DFT results

According to DD-PBE0 on HSE06 geometries, the As_N–Li_Ga center in GaN (charge -1, spin 1/2, about C3v symmetry, nucleus: Ga with 4 N at 1.89 to 1.97 Å, 3.57 Å from the atom with the most spin, mean of 6 alike) (remark: the isotropic part lacks core polarization) has an isotropic hf interaction constant a of ⁶⁹Ga of -13.4 MHz and a ⁶⁹Ga anisotropic hyperfine parameter b (A∥ = a + 2b) of 0.24 MHz. According to r²SCAN on HSE06 geometries, Be on Ga's site next to Be on Ga's site in β-Ga2O3 [C2/m] (charge -1, spin 1/2, on the Ga site with 4 O at a mean 1.84 Å and the Ga site with 4 O at a mean 1.84 Å, about Cs symmetry, nucleus: Ga with 6 O at 1.92 to 2.21 Å, 4.41 Å from the atom with the most spin, mean of 2 alike) (remark: the isotropic part lacks core polarization; in a test radical the isotropic part was over 25% off the all-electron value) has an isotropic hf interaction constant a of ⁶⁹Ga of -3.44 MHz and a ⁶⁹Ga anisotropic hyperfine parameter b (A∥ = a + 2b) of 0.60 MHz. According to PBEsol on HSE06 geometries, the N_P–v_P center in GaP (charge 0, spin 1/2, about C1 symmetry, nucleus: Ga with 1 N at 2.06 Å and 2 P at 2.44 to 2.45 Å, with the most spin) (remark: this charge is never the stable one; the isotropic part lacks core polarization) has an isotropic hf interaction constant a of ⁶⁹Ga of 2004 MHz and a ⁶⁹Ga anisotropic hyperfine parameter b (A∥ = a + 2b) of 54.4 MHz.